Compound, Case, Theory, Remark, Result
unsupported 8-cation-layer HfO2 (011) slab cleaved from the monoclinic P21/c phase, with 3 adsorbed HCl per face in a 37 Å² surface unit cell, r²SCAN+rVV10, not checked against measurements; some molecules are loosely bound and turn easily; sensitive to the arrangement of H, "unsigned vacuum potential jump ΔV_vac between opposite faces 0.00 eV; Δ(E_vac − E_VBM) relative to the bare film (bulk VBM, mean of the two faces) 2.41 eV"
unsupported 6-cation-layer ZrO2 (100) slab cleaved from the monoclinic P21/c phase, with 1 adsorbed HCl per face in a 28 Å² surface unit cell, PBEsol on r²SCAN+rVV10 geometries, not checked against measurements; sensitive to the arrangement of H, unsigned vacuum potential jump ΔV_vac between opposite faces 0.00 eV
unsupported 8-cation-layer Hf0.5Zr0.5O2 (111) slab cleaved from the monoclinic P21/c phase, "Hf/Zr in alternate layers, double-sided adsorption, 4 H2O per side, cell area 49 Å²", PBEsol on r²SCAN+rVV10 geometries, not checked against measurements; sensitive to the arrangement of H, unsigned vacuum potential jump ΔV_vac between opposite faces 0.12 eV